Simulation summary

Formula & Symmetry & Case & Functional & Remark & Result & experimental value \\
\hline
alpha-stannous oxide & P4/nmm, #129 & isolated sheet, 1 layer & PBEsol+D3 & - & CBM depth below vacuum 2.28 eV & SnO (P4/nmm): electron affinity 3.8 eV (printed film about 4 nm thick, UPS) \\
HfSnO$_{4}$ & P2$_{1}$/c, #14 & (010) facet, 4.8 Å film & GGA-PBEsol & - & mean NN distance 1.976 Å; slab thickness between the outermost nuclei 4.434 Å; shortest nearest-neighbor distance 1.951 Å & - \\
NiO & Fm-3m & (001) surface, 12.3 Å film & GGA-PBEsol & doubtful & calculated energy band gap 0.00 eV & bulk NiO (rock salt, Fm-3m): band gap 3.7 eV \\
HfMoCN & P3, #143 & substitutional tungsten on the molybdenum site (W$_{\mathrm{Mo}}$) (6-fold site), 1 in 9 & r²SCAN & doubtful: it includes the strain energy of another functional's geometry & ΔE$_{sub}$ 0.01 eV & - \\
Ta$_{2}$MoN$_{3}$ & R32, #155 & - & MACE-MPA-0 (machine-learned potential) & - & volume per atom 10.6 A^3/atom & - \\
Fe$_{2}$CoCu & Pmmm, #47 & - & GGA-PBE & without LO-TO splitting & highest optical phonon frequency at Γ 271 1/cm & - \\
wittichenite (Cu$_{3}$BiS$_{3}$) & - & substitutional chlorine on the sulfur site (Cl$_{\mathrm{S}}$) (site 2 of 3), 1 in 12 & GGA-PBE & - & lattice parameter along the a axis 6.923 Å; length of lattice vector b 7.702 Å; cell parameter along the c axis 10.47 Å; mean dopant-site bond length (CN = 4) 2.772 Å; lattice volume change on a per-atom basis 0.177 % & - \\
Ti$_{5}$Al$_{2}$C$_{3}$ MAX phase & - & substitutional niobium on the titanium site (Nb$_{\mathrm{Ti}}$) (site 1 of 3), 1 in 20 & DFT-LDA & - & lattice parameter along the a axis 3.031 Å; cell parameter along the c axis 47.76 Å; mean dopant-site bond length (CN = 6) 2.189 Å; lattice volume change on a per-atom basis 0.502 % & - \\
B20 nickel monosilicide & - & (001) facet, 4.5 Å film & PET-OMat-S (machine-learned potential) & - & γ$_{surf}$ 0.93 J/m² & - \\
Mg$_{4}$Ti$_{2}$SiGeO$_{12}$ & R3, #146 & - & SevenNet-l3i5+D3(BJ) (machine-learned potential) & doubtful: the cell and its end members may not have kept one structure & mixing energy relative to Mg$_{2}$TiGeO$_{6}$ and Mg$_{2}$TiSiO$_{6}$ in the R3 structure 3.267 meV atom⁻¹ & - \\
NbSe$_{2}$ (niobium diselenide) & P6$_{3}$/mmc, #194 & isolated sheet, 4 layers & SCAN & - & N(E) within ~0.2 eV of E$_{F}$ 0.831 states/eV per atom & - \\
β-germanium(IV) nitride & - & neutral nitrogen vacancy (V$_{\mathrm{N}}$) (site 2 of 2), 28-atom cell, N-rich & GGA-PBEsol & doubtful & defect formation enthalpy ΔH$_{f}$ 2.79 eV & - \\